Calculated properties

Rh-Pt-Sn compound Rh$_2$PtSn (space group P4/mmm, tetragonal)
functional: GGA-PBEsol
elastic stiffness constant C$_{13}$: 195.7 GPa
elastic stiffness constant C$_{33}$: 313.8 GPa
elastic stiffness constant C$_{44}$: 132.0 GPa
isotropically averaged Drude plasma energy: 4.777 eV
ab-plane unscreened plasma frequency: 4.594 eV
c-axis Drude plasma frequency: 5.123 eV

LuOH (space group R-3m)
functional: GGA-PBEsol
elastic stiffness constant C$_{13}$: 72.41 GPa
elastic stiffness constant C$_{33}$: 191.4 GPa
elastic stiffness constant C$_{44}$: 66.73 GPa
Hill-averaged Poisson ratio: 0.285
aggregate compressional wave velocity V$_P$: 4.764 km/s
transverse acoustic velocity v$_T$ in polycrystalline form: 2.611 km/s

CdGaPSe (space group R3m, rhombohedral)
functional: GGA-PBEsol
elastic stiffness constant C$_{13}$: 41.64 GPa
elastic stiffness constant C$_{33}$: 137.6 GPa
elastic stiffness constant C$_{44}$: 25.29 GPa
Hill-averaged Poisson ratio: 0.303
aggregate compressional wave velocity V$_P$: 4.532 km/s
transverse acoustic velocity v$_T$ in polycrystalline form: 2.408 km/s

yttrium rhodium hydride YRhH$_6$ (space group R$\bar{3}$m, rhombohedral)
functional: GGA-PBEsol
elastic stiffness constant C$_{13}$: 47.89 GPa
elastic stiffness constant C$_{33}$: 129.7 GPa
elastic stiffness constant C$_{44}$: 42.54 GPa
Hill-averaged Poisson ratio: 0.248
aggregate compressional wave velocity V$_P$: 5.388 km/s
transverse acoustic velocity v$_T$ in polycrystalline form: 3.120 km/s